Calculated properties

When MnSbS2Br (C2/m) is calculated with r2SCAN+rVV10, the maximum sphere-projected spin moment is 4.38 Bohr magnetons.